DFT results

In_i in amorphous HfO2 (total cell charge +1, mean over cells of the lowest-energy site) was studied in r2SCAN meta-GGA (remark: this method missed its lab check; a learned potential made the glass), where its minimum interatomic distance to In equals 2.17 Å.

An O atom (bonded to 1 In, 1 Ga and 1 Zn; 3.65 Å from the defect) at an O vacancy with one H 3.3 Å away (charge -1; as H on metal; the missing O was bonded to 2 Ga and 1 Zn; the metals nearest to the vacant site are In at 1.5 Å, Ga at 1.8 Å, Zn at 2.1 Å, In at 3.2 Å and Ga at 3.3 Å) in non-crystalline In–Ga–Zn oxide with [In]:[Ga]:[Zn] = 1:2:1 was studied in LAK on r²SCAN geometries (remark: such values missed their lab check; a learned potential made the glass; metals trap two of the electrons, and in HSE06 such forms are almost never as stable as charge +1), where its ¹⁷O quadrupole coupling C_Q (eQV_zz/h) equals 5.16 MHz.

Within r2SCAN meta-GGA, an O atom (bonded to 3 In and 1 Ga; 3.91 Å from the defect) at an O vacancy holding one H (charge +1; as H on metal; the missing O was bonded to 4 In; nearest metals In at 2.1 Å, In at 2.2 Å, In at 2.6 Å, In at 2.6 Å and In at 3.7 Å) in non-crystalline In–Ga–Zn oxide with [In]:[Ga]:[Zn] = 3:1:1 (remark: such values missed their lab check; a learned potential made the glass) is found to have a ¹⁷O quadrupole coupling C_Q (eQV_zz/h) of 2.02 MHz and an electric-field-gradient (EFG) asymmetry η of 0.29.

The complex formed by a substitutional lanthanum impurity at the zirconium site and a substitutional lanthanum impurity at the zirconium site in zircon-type ZrSiO4 (charge -1, spin 1/2, about Cs symmetry, nucleus: O with 1 Si at 1.60 Å, 1 Zr at 2.14 Å and 1 La at 2.53 Å, 2.44 Å from the atom with the most spin) was studied in PBEsol on HSE06 geometries, where its isotropic part of the ¹⁷O hyperfine tensor equals -5.34 MHz, its A_dip(¹⁷O) (A∥ = A_iso + 2A_dip) equals -23.2 MHz, its oxygen-17 quadrupole coupling constant (QCC) equals 3.16 MHz and its N↑ − N↓ in the atom's Voronoi cell equals 0.145 electrons.

Within harmonic transition-state theory on optB88-vdW//rev-vdW-DF2, the reaction I2* → 2 I* on Al-terminated D023-ZrAl3(110) (remark: the same calculation in rev-vdW-DF2 missed its lab check on barriers; no saddle was found on the path) is found to have a log10 of the forward rate coefficient in s⁻¹ at 200 °C of 13.0, a log10 of the forward rate coefficient in s⁻¹ at 300 °C of 13.1, a log10 of the forward rate coefficient in s⁻¹ at 400 °C of 13.1, a lg(k_rev/s⁻¹) at 300 °C, site-normalised, unit coverages of -8.1 and a reactive sticking coefficient at 300 °C (log10) of 0.0.

A substitutional tungsten impurity at the carbon site in 3C-SiC (charge state +2, W relaxed off-center) was studied in HSE06 (partly with r²SCAN force constants) + T-matrix (remark: not checked against measurements; the defect's scattering is probably a little low; a charged defect's resonance can depend on the cell's size; from a small supercell, whose images affect the defect strongly), where its lowest-lying phonon scattering resonance frequency, phase-shift derived, sharp or broad equals 3.6 THz.

Within HISS, interstitial nitrogen in monoclinic ZrO2 (total magnetization (μB): 1 for q = 0, 0 for q = -1, metastable minimum for q = 0) (remark: one charge is never the lowest (negative U); this method missed its lab check) is found to have a (0/−) thermodynamic transition level above the valence band edge of 3.08 eV and a (0/−) thermodynamic transition level below the conduction band edge of 3.05 eV.

The complex formed by a substitutional lithium impurity at the magnesium site and a substitutional boron impurity at the magnesium site in Mg1 O1 in Fm-3m (charge +1, spin 1/2, about Cs symmetry, nucleus: O with 6 Mg at 2.08 to 2.14 Å, 2.89 Å from the atom with the most spin, mean of 2 alike) was studied in r²SCAN on HSE06 geometries (remark: HSE06, which gave the structure, may spread the hole too far; in a test radical the isotropic part was over 25% off the all-electron value), where its isotropic part of the ¹⁷O hyperfine tensor equals -4.52 MHz and its A_dip(¹⁷O) (A∥ = A_iso + 2A_dip) equals -7.00 MHz.

The band of the C-O stretch of O bonded to C and Hf (mixed with the Hf-O stretch of O bonded to C and Hf; one mode per cell) at the reacting site after the step O-HfCl3* + tBuOH → O-HfCl2(OtBu)* + HCl (earlier: HfCl4 binds at O-H and loses Cl as HCl) on Q³ α-cristobalite SiO2(101) surface (4.9 SiOH nm⁻²) (simulation cell of 1.6 nm²) was studied in r²SCAN+rVV10 (remark: the product may have lower forms), where its mean length of the bonds involved in the stretch equals 1.454 Å, its bond-projected interatomic force constant in Cartesian coordinates equals 11.6 eV/Å² and its relative contribution of the named vibration to the band equals 55 %.

A pair of substitutional manganese (replacing cobalt) and interstitial hydrogen atoms in Co in Fm-3m (supercell with 108 lattice sites) was studied in r2SCAN meta-GGA, where its Mn–H distance in the lowest-energy configuration found equals 1.84 Å.

Within ωB97M-V/C-PCM//B3LYP-D4, the aqueous cleavage of the Si-Si bond of Si(OH)3-SiH2SiH3 (a cluster model of silicon) by F⁻ (3 further explicit waters, etchant at 1 mol/L, associative path) (remark: this method missed its lab check) is found to have a ΔG of the product complex vs. separated reactants (25 °C) of -85.1 kJ mol⁻¹.

Within r²SCAN+rVV10, a free-standing (-111) film of 6 cation layers cut from monoclinic (P21/c) ZrO2 (with 2 H2O taken up on each face, doped with 2 Gd for Zr and 1 O vacancy per 44 Å² cell, dopants in the middle layers) (remark: not checked against measurements) is found to have a mean doping-induced bond-vector change in cation layer 1 from the surface, averaged over both faces of 0.07 Å, a mean doping-induced bond-vector change in cation layer 2 from the surface, averaged over both faces of 0.12 Å and a mean doping-induced bond-vector change in cation layer 3 from the surface, averaged over both faces of 0.28 Å.